DFT results

Calculations on NiPdTi2Si4 (Pm) with PBEsol+DMFT yield a largest long-lived d-shell local moment in the paramagnetic state of 0.111 μ_B and a max. d-shell μ_inst of 1.645 μ_B.
With PBEsol+DMFT, we obtain for Ga2Ti6As(10-10) (P-62m) (6.0 Å thick) a largest long-lived d-shell local moment in the paramagnetic state of 0.673 μ_B, a max. d-shell μ_inst of 1.771 μ_B and a mass enhancement factor of 1.455.
Calculations on a neutral copper interstitial in Cr4CoCuS8 (F-43m) (calculated in a cell of 28 atoms) with PBEsol+DMFT yield a largest long-lived d-shell local moment in the paramagnetic state of 3.082 μ_B and a max. d-shell μ_inst of 3.324 μ_B.
With PBEsol+DMFT, we obtain for Co2Pt6Ni (Fmmm) a largest long-lived d-shell local moment in the paramagnetic state of 1.520 μ_B and a max. d-shell μ_inst of 1.896 μ_B.
With PBEsol+DMFT, we obtain for Ga3CoLa3Ge2(10-10) (P-62m) (6.2 Å thick) a largest long-lived d-shell local moment in the paramagnetic state of 0.323 μ_B, a max. d-shell μ_inst of 1.477 μ_B and a mass enhancement factor of 1.204.
With PBEsol+DMFT, we obtain for a neutral P vacancy (site 3 of 4) in CrSi4P4 (P1) (36-atom cell) a largest long-lived d-shell local moment in the paramagnetic state of 2.997 μ_B and a max. d-shell μ_inst of 3.288 μ_B.
Calculations on a neutral Ta vacancy in TaNbW2C3 (R3m) (28-atom cell) with PBEsol+DMFT yield a largest long-lived d-shell local moment in the paramagnetic state of 0.055 μ_B and a max. d-shell μ_inst of 1.689 μ_B.
Calculations on 1T-VS2 with PBEsol+DMFT yield a largest long-lived d-shell local moment in the paramagnetic state of 0.454 μ_B and a max. d-shell μ_inst of 1.837 μ_B.
With PBEsol+DMFT, we obtain for a gallium atom occupying a cobalt lattice site (next to 8 Co and 4 Pt) in PdPt2Co5 (I4/mmm) (1-in-20 replacement) a largest long-lived d-shell local moment in the paramagnetic state of 1.513 μ_B and a max. d-shell μ_inst of 1.853 μ_B.
Calculations on a manganese atom occupying an osmium lattice site in α-OsP4 (1-in-6 replacement) with PBEsol+DMFT yield a largest long-lived d-shell local moment in the paramagnetic state of 1.180 μ_B and a max. d-shell μ_inst of 1.923 μ_B.
With PBEsol+DMFT, we obtain for ordered Ta1.5Nb0.5CN (Pmm2) a largest long-lived d-shell local moment in the paramagnetic state of 0.068 μ_B, a max. d-shell μ_inst of 1.638 μ_B and a mass enhancement factor of 1.026.
Calculations on a neutral iridium-site vacancy (next to 8 Ir and 5 Si) in CoIr3Si2 (Pmc2_1) (calculated in a cell of 24 atoms) with PBEsol+DMFT yield a largest long-lived d-shell local moment in the paramagnetic state of 0.540 μ_B and a max. d-shell μ_inst of 1.497 μ_B.